compound	system	theory	remark	site spin magnetisation (Voronoi-cell integration) [electrons]
Si (silicon)	pair made of the vacancy and a Sb substitutional, charge -2, spin 1/2, about D3d symmetry, nucleus: Si with 4 Si at 2.36 to 2.39 Å, 2.39 Å from the atom with the most spin, mean of 6 alike	DD-PBE0 on HSE06 geometries	probably depends on the cell's size; sensitive to the k-mesh	0.022